Crystal  System  Method  Remark  Result
Cu–Cs pair (neutral atoms, isolated)  lowest state found, E(AB) − E(A) − E(B)  scalar-relativistic ωB97M-V  not checked against measurements  interaction energy (0.3 Å apart) 9554.7 eV; interaction energy (0.35 Å apart) 6427.3 eV; interaction energy (0.45 Å apart) 3185.5 eV; interaction energy (0.5 Å apart) 2278.0 eV; interaction energy (0.6 Å apart) 1255.2 eV; interaction energy (0.7 Å apart) 740.2 eV
the gas-phase dissociation TiCl3(NHMe)⁺ → TiCl3 + NHMe⁺ (rearranged)  -  ωB97M-V//ωB97X-D3(BJ)  not checked against measurements; unsure, as CCSD(T) disagrees; the ion is at best metastable  dissociation energy at 0 K -0.19 eV
freestanding (011)-oriented Hf$_{0.5}$Zr$_{0.5}$O$_2$ thin film 8 cation layers thick, cut from the ferroelectric orthorhombic Pca2_1 phase  polar axis c, Hf and Zr in alternate planes, with 1 × (O replaced by NH) on each face per 37 Å² cell, faces named by its polarization as cut  HSE06 on r2SCAN+rVV10 geometries  not checked against measurements; the film left that phase as it relaxed, and what it became depends on the search; sensitive to the arrangement of H; the k-mesh can miss a band edge  ionisation energy (polarization's positive face) 5.99 eV; ionisation energy (polarization's negative face) 6.01 eV; electron affinity (polarization's positive face) 1.28 eV; electron affinity (polarization's negative face) 1.31 eV; theoretical band gap (counting any surface states) 4.7 eV
B-doped wurtzite AlN with B on 12.5% of cation sites  zero stress, single Al$_{42}$B$_6$N$_{48}$ SQS, monodomain state  GGA-PBEsol  the same calculation in r2SCAN+rVV10 missed its lab check  piezoelectric constant d33 5.0 pm/V; piezoelectric constant d31 -2.1 pm/V; piezoelectric constant d15 -2.1 pm/V; piezoelectric constant d33,f of a clamped film (along c) 3.77 pm/V
slab model of the monoclinic Hf$_{0.5}$Zr$_{0.5}$O$_2$ ($\bar{1}$11) surface (P21/c, free-standing, 6 cation layers)  Hf and Zr in alternate planes, bare, doped with 1 Si for Hf per 44 Å² cell, dopants in the second cation layer  r2SCAN+rVV10  not checked against measurements  mean effective coordination number of Si 3.9; mean bond length of Si 1.670 Å; mean Bader charge of Si 3.19 e; mean change in the bond vectors far from the dopants 0.04 Å
gaseous In2(OtBu)6  from the crystal with space group P-1, 1 formula unit per primitive cell, an ordered model of a disordered crystal  rev-vdW-DF2  -  dipole moment 0.00 D; lowest harmonic wavenumber 7 cm-1; mean In-O bond length 2.089 Å
PH$_3$ adsorbed on low-cristobalite SiO$_2$(101) with a surface Si–CH$_3$ density of 4.9 nm⁻²  adsorbed as the whole molecule, 0.61 per square nanometre  r2SCAN+rVV10  -  deformation energy of the surface 0.00 eV; deformation energy of the adsorbate 0.00 eV; interaction energy of the deformed adsorbate and surface -0.18 eV; nonlocal dispersion term of the adsorption energy -0.11 eV; zero-point energy change on adsorption 0.03 eV; highest harmonic wavenumber of the adsorbate 2412 cm-1
formation of Sn(OH)$_3$(OOH) and Sn(OH)$_4$ from H$_2$O$_2$ and Sn(OH)$_3$(OSn(OH)$_3$) in an aqueous medium  1 M undissociated species in pure water, implicit solvent only  ωB97M-V/SMD//B3LYP-D4  checked against only a few measurements  Gibbs energy of reaction at 25 °C 8.7 kJ/mol; electronic energy of reaction 29.5 kJ/mol
gaseous InCl2(OEt)  name: dichloro(ethoxo)indium  ωB97M-V without VV10//ωB97X-D3(BJ)  not checked against measurements  mean static electronic polarizability 13.6 Å³
tetragonal (P42/nmc) Hf0.5Zr0.5O2 with Sc on 12.5% of the cation sites and compensating vacancies on 3.12% of the O sites  clamped to the polar phase's (001) plane at 0% biaxial strain, in its own lowest orientation, one quasi-random Hf14Zr14Sc4O62 cell  DFT-LDA  not checked against measurements  mean optical permittivity 5.30
Si-doped m-Hf$_{0.5}$Zr$_{0.5}$O$_2$ (P21/c), 6.25 cat% Si  epitaxially strained to the (111) plane of the polar phase at +2% biaxial strain, in its own lowest-energy orientation, single Hf$_{15}$Zr$_{15}$Si$_2$O$_{64}$ SQS  HSE06 on r2SCAN+rVV10 geometries  not checked against measurements  theoretical band gap (counting any defect levels) 5.5 eV
0.25 ML O(fcc)/Ir(111)-(2×2)  C atom (in C9H15Pt; bonded to 2 H and C, and to Ir of the surface) of the adsorbed product of the step Pt(MeCp)Me3 → C9H15Pt* + H* (Pt(MeCp)Me3 dissociates at a C-H bond of the ring's methyl), 0.98 nm⁻² coverage  r2SCAN ΔSCF on r2SCAN+rVV10 geometries  its lab check passed, but had no case like this; the product may have lower forms  core-level C 1s binding energy (from the Fermi level, calibrated to one measured line) 283.54 eV
Si at the coincidence interface of Cu(111) with Si-terminated 3C-SiC(111)  substitutional at the most loosely packed Cu site, 0.72 nm² per solute, 13:9 supercell matching, rotation 13.9°, in-plane strain in SiC of -1.4% and -1.4%  r²SCAN  not checked against measurements; an idealized interface, with no sites tried inside the SiC  segregation energy from a substitutional site in bulk Cu (negative if bound) 0.23 eV
otherwise hydrogen-terminated Si(110) surface  reaction Si3H8(g) → Si2H5* + SiH3* (dissociative adsorption) at two bonded surface atoms (bare Si and bare Si), 1.25 nm² supercell  transition-state theory on RPBE//r2SCAN+rVV10  r2SCAN+rVV10 missed its lab check on barriers; a lower path may exist  log10 of the rate of crossing the barrier in s⁻¹ (from the gas at 1 Torr, per free site, 400 °C) -5.4; log10 of the rate of crossing the barrier in s⁻¹ (from the gas at 1 Torr, per free site, 600 °C) -4.1; log10 of the rate of crossing the barrier in s⁻¹ (from the gas at 1 Torr, per free site, 800 °C) -3.2; log10 of the rate of crossing the barrier in s⁻¹ (from the gas at 1 Torr, per free site, 1000 °C) -2.6
reaction Ti(N(CH3)2)2(HCl)(NH)* → Ti(N(CH3)2)2(NH)* + HCl* on N/Ti-terminated TiN(100)  -  harmonic transition-state theory on RPBE//rev-vdW-DF2  only an estimate, as no saddle converged; a reactant or product has no intact minimum; further bonds break past the saddle  log10 of the forward rate constant in s⁻¹ (200 °C) 13.0; log10 of the forward rate constant in s⁻¹ (300 °C) 13.1; log10 of the forward rate constant in s⁻¹ (400 °C) 13.1
bare α-Al2O3(0001)  O atom (bonded to H and C, and to Al of the surface) of intact adsorbed iPrOH, coverage 0.73 per nm²  PBEsol ΔSCF on r2SCAN+rVV10 geometries  not checked against measurements  core-level O 1s binding-energy shift (relative to O bonded to H and C in gaseous iPrOH) 1.22 eV
low-density amorphous InGaZnO$_4$ (5.24 g/cm³) with one O atom replaced by N  O site, originally CN = 3 with r(O–Ga) = 1.81, 1.86 Å and r(O–Zn) = 2.00 Å  DD-PBE0  a learned potential made the glass; not checked against measurements, and a related check on crystals missed; a single hole may be bound too weakly; one site in one model  transition level below conduction band (0/-1) 0.62 eV; transition level above valence band (0/-1) 3.23 eV
Ge(100)-(2×1), with one H on each dimer atom  reaction Ge-H* + SiH2Cl2 → Ge-Cl* + SiH3Cl, 1.28 nm² cell  r2SCAN+rVV10  -  Ge-Cl distance at the transition state (a bond that the reaction forms) 2.73 Å; Si-H distance at the transition state (a bond that the reaction forms) 1.54 Å; Ge-H distance at the transition state (a bond that the reaction breaks) 1.86 Å; Si-Cl distance at the transition state (a bond that the reaction breaks) 2.47 Å; lower bound on the transition state's imaginary frequency 129 cm-1; zero-point correction to the transition-state energy (relative to the separated reactants) 0.00 eV
H in a subsurface interstitial site of stepped Mo(321)  H adlayer at 14.4 at./nm² (8 at./cell), most weakly held atom buried at its energetically preferred site 2.15–4.3 Å down, rest of the layer still on the surface  r2SCAN+rVV10 on rescaled rev-vdW-DF2 geometries  the same calculation in rev-vdW-DF2 missed its lab check on pure metals  energy relative to H on the surface 1.09 eV
ZnO (hexagonal, P63mc) with 6.25% La occupancy on the Zn site (2.6×10²¹ cm⁻³)  periodic dopants in charge state q = 0, undoped lattice parameters from r2SCAN, w/o SOC  TASK on r2SCAN geometries  the same calculation in HSE06 missed its lab check; the Fermi level is uncertain  Fermi level above the valence band edge 3.632 eV; rise of the absorption edge 1.801 eV
amorphous indium gallium zinc oxide with an atomic ratio of In:Ga:Zn = 1:3:6  Zn atom (bonded to 4 O; 2.96 Å from the defect) at interstitial H (charge -1; as a hydroxyl; nearest metals Ga at 2.4 Å, Zn at 2.6 Å, In at 2.7 Å, In at 2.7 Å and Zn at 3.0 Å)  HSE06 on r2SCAN geometries  such values missed their lab check; a learned potential made the glass; metals trap two of the electrons, and in HSE06 such forms are almost never as stable as charge +1  quadrupole coupling C_Q of ⁶⁷Zn -22.5 MHz
a-TiO$_2$ with a surface OH coverage of 4.1 per nm²  reaction HfI4 → HfI3* + I*, surface cell area 1.46 nm²  ωB97M-V//r2SCAN+rVV10  r2SCAN+rVV10 missed its lab check on barriers; one patch of a glass that a learned potential made  activation barrier (from the adsorbed state) 0.95 eV; transition-state energy (relative to the separated reactants) -1.50 eV
dissociation of adsorbed NH$_2$NH into adsorbed NH$_2$N and H on W(110)  -  r2SCAN+rVV10//rev-vdW-DF2  the same calculation in rev-vdW-DF2 missed its lab check  activation barrier from the adsorbed reactant 1.08 eV
a free-standing (112) film of 3 cation layers cut from tetragonal (P42/nmc) ZrO2  indexed on a 3.6 × 3.6 × 5.2 Å cell, bare, held to its symmetry  HSE06 on r2SCAN+rVV10 geometries  this method missed its lab check; keeps its phase only while its symmetry is held; the k-mesh can miss a band edge  ionisation energy (from the bulk band edge, mean of both faces) 7.18 eV